Task: estimate the r2SCAN result for Sc6P3TeS2 (space group C2/m, #12).
Answer: shear modulus 64.2 GPa, Young's modulus 157 GPa, Poisson ratio 0.22, density 3.92 g/cm³, hydrostatic bulk modulus 93.1 GPa and universal anisotropy index 0.37

Q: What does r2SCAN give for MgSiB (space group R3m, #160)?
A: The shear modulus is 69.8 GPa, the Young's modulus is 170 GPa, the Poisson ratio is 0.22, the density is 2.50 g/cm³, the hydrostatic bulk modulus is 96.7 GPa and the universal anisotropy index is 2.7.

Q: What does r2SCAN give for HfZr3C2Sb2 (space group P3m1, #156)?
A: The shear modulus is 59.8 GPa, the Young's modulus is 158 GPa, the Poisson ratio is 0.32, the density is 8.36 g/cm³, the hydrostatic bulk modulus is 145 GPa and the universal anisotropy index is 1.8.

Task: estimate the r2SCAN result for NaAuGe (space group Imm2).
Answer: shear modulus 24.4 GPa, Young's modulus 64.6 GPa, Poisson ratio 0.32, density 8.04 g/cm³, hydrostatic bulk modulus 58.9 GPa and universal anisotropy index 0.34

Q: What does r2SCAN give for SrY4S5 (space group C2/m)?
A: The shear modulus is 49.9 GPa, the Young's modulus is 125 GPa, the Poisson ratio is 0.25, the density is 4.53 g/cm³, the hydrostatic bulk modulus is 85.1 GPa and the universal anisotropy index is 1.4.

Q: What does r2SCAN give for Ag8AlSn2 intermetallic (space group P-1, #2)?
A: The shear modulus is 21.1 GPa, the Young's modulus is 58.8 GPa, the Poisson ratio is 0.39, the density is 9.31 g/cm³, the hydrostatic bulk modulus is 89.8 GPa and the universal anisotropy index is 1.5.

Task: estimate the r2SCAN result for BaZn12 intermetallic (space group I4/mmm, #139).
Answer: shear modulus 37.7 GPa, Young's modulus 95.3 GPa, Poisson ratio 0.26, density 7.09 g/cm³, hydrostatic bulk modulus 67.0 GPa and universal anisotropy index 0.45

Q: What does r2SCAN+rVV10 give for the strontium calcium tin sulfide SrCa2SnS4 (space group P2/m, #10)?
A: The shear modulus is 36.3 GPa, the Young's modulus is 90.6 GPa, the Poisson ratio is 0.25, the density is 3.52 g/cm³, the hydrostatic bulk modulus is 60.3 GPa and the universal anisotropy index is 0.80.

Q: What does r2SCAN give for TaO (space group Pm-3m)?
A: The shear modulus is 180 GPa, the Young's modulus is 445 GPa, the Poisson ratio is 0.24, the density is 13.2 g/cm³, the hydrostatic bulk modulus is 284 GPa and the universal anisotropy index is 0.34.

Task: estimate the r2SCAN result for V2S3 (space group P21/m).
Answer: shear modulus 49.4 GPa, Young's modulus 121 GPa, Poisson ratio 0.23, density 3.81 g/cm³, hydrostatic bulk modulus 73.2 GPa and universal anisotropy index 0.32
When V2S3 (phase not stated) is measured, the density is 4.7 g/cm³ (288 to 298 K).

Task: estimate the r2SCAN result for ScMgZrAg intermetallic (space group P4mm, #99).
Answer: shear modulus 33.8 GPa, Young's modulus 87.5 GPa, Poisson ratio 0.29, density 5.26 g/cm³, hydrostatic bulk modulus 70.2 GPa and universal anisotropy index 0.83

Task: estimate the r2SCAN result for the copper cobalt indium selenide CuCo4InSe8 (space group F-43m, #216).
Answer: shear modulus 43.8 GPa, Young's modulus 113 GPa, Poisson ratio 0.30, density 6.52 g/cm³, hydrostatic bulk modulus 92.8 GPa and universal anisotropy index 0.25